{"formula": "alpha-cristobalite SiO2 (101) surface carrying 4.9 × 10¹⁴ single silanols/cm²", "case": "band of the bend of OH bonded to Si (mixed with the Si-O stretch of OH bonded to Si; motion of the slab's own bonds; the higher in wavenumber of 2 such; 2 modes per cell) at the reacting site before the step O-SiMe3* + AlMe3 → O-AlMe2* + SiMe4 (earlier: SiMe3(NMe2) binds at O-H and loses NMe2 as HNMe2), 1.6 nm² cell", "xc": "r²SCAN+rVV10", "remark": "such values missed their lab check in r2SCAN+rVV10", "lowest harmonic frequency in the band [cm-1]": 964, "upper end of the band's harmonic frequency range [cm-1]": 984}